Calculated properties

NbHf4C2N3 (Cm), Cl_C (site 1 of 2), 1 out of 6 by DFT-HSE06 -> density of states N(E) averaged over approximately E_F ± 0.4 eV 0.251 states/eV per atom
Mn4VZr (F-43m) by DFT (LDA) -> density of states N(E) averaged over approximately E_F ± 0.4 eV 1.632 states/eV per atom, spin polarization near the Fermi level 11.34 %, maximum spin magnetic moment on a single atom 0.705 μB
L12-ordered Pt3Co, Pb_Pt, 1 out of 24 by DFT-r2SCAN -> density of states N(E) averaged over approximately E_F ± 0.4 eV 0.746 states/eV per atom, spin polarization near the Fermi level -20.61 %, net μ_spin per cell 23.32 μB, maximum spin magnetic moment on a single atom 2.284 μB
TiCuAg2S4 (I-42m), vanadium incorporated on the titanium sublattice, 1 out of 4 by DFT-PBEsol -> density of states N(E) averaged over approximately E_F ± 0.4 eV 0.479 states/eV per atom
φ-AgIn2 (I4/mcm), Cr substituting for In, 1 in 16 by r2SCAN+rVV10 -> density of states N(E) averaged over approximately E_F ± 0.4 eV 0.383 states/eV per atom, spin polarization near the Fermi level 1.51 %, net μ_spin per cell 4.369 μB, maximum spin magnetic moment on a single atom 4.242 μB
IrFeLaSi2 (I-4m2), Ca_La, 1 out of 5 by DFT-r2SCAN -> density of states N(E) averaged over approximately E_F ± 0.4 eV 0.496 states/eV per atom
VSiSb (P4/nmm), Nb_V, 1 out of 8 by TPSS -> density of states N(E) averaged over approximately E_F ± 0.4 eV 0.286 states/eV per atom
GaZn2Ir4Ti (P4/mmm) by vdW-DF2 -> density of states N(E) averaged over approximately E_F ± 0.4 eV 0.263 states/eV per atom